Computed values

When AgSiBO4 (space group I-4) is calculated with DFT (r2SCAN), the vibrational free energy F_vib at T = 50 K is 97 meV atom⁻¹, the vibrational free energy F_vib at T = 100 K is 95 meV atom⁻¹, the vibrational free energy F_vib at T = 200 K is 87 meV atom⁻¹, the vibrational free energy F_vib at T = 298 K is 74 meV atom⁻¹, the vibrational free energy F_vib at T = 600 K is 3 meV atom⁻¹ and the vibrational free energy F_vib at T = 1000 K is -142 meV atom⁻¹.

When YRaLiS3 (space group Cmcm) is calculated with DFT (r2SCAN), the vibrational free energy F_vib at T = 50 K is 37 meV atom⁻¹, the vibrational free energy F_vib at T = 100 K is 34 meV atom⁻¹, the vibrational free energy F_vib at T = 200 K is 16 meV atom⁻¹, the vibrational free energy F_vib at T = 298 K is -11 meV atom⁻¹, the vibrational free energy F_vib at T = 600 K is -137 meV atom⁻¹ and the vibrational free energy F_vib at T = 1000 K is -363 meV atom⁻¹.

We ran DFT (r2SCAN) on AlIn3Cu4Se8 (space group P1) and found that its vibrational free energy F_vib at T = 50 K is 26 meV atom⁻¹, its vibrational free energy F_vib at T = 100 K is 21 meV atom⁻¹, its vibrational free energy F_vib at T = 200 K is -2 meV atom⁻¹, its vibrational free energy F_vib at T = 298 K is -37 meV atom⁻¹, its vibrational free energy F_vib at T = 600 K is -185 meV atom⁻¹ and its vibrational free energy F_vib at T = 1000 K is -442 meV atom⁻¹.

When Cr4MgCu2S8 (space group R-3m) is calculated with DFT (r2SCAN), the vibrational free energy F_vib at T = 50 K is 44 meV atom⁻¹, the vibrational free energy F_vib at T = 100 K is 42 meV atom⁻¹, the vibrational free energy F_vib at T = 200 K is 30 meV atom⁻¹, the vibrational free energy F_vib at T = 298 K is 8 meV atom⁻¹, the vibrational free energy F_vib at T = 600 K is -100 meV atom⁻¹ and the vibrational free energy F_vib at T = 1000 K is -302 meV atom⁻¹.